Computed values

ordered Bi2Te1.5S1.5 (Pmn21, no. 31) by LDA (remark: doubtful: it includes the strain energy of another functional's geometry) -> ΔH_mix relative to Bi2S3 (Pnma) and Bi2Te3 (Pnma) 66.12 meV/atom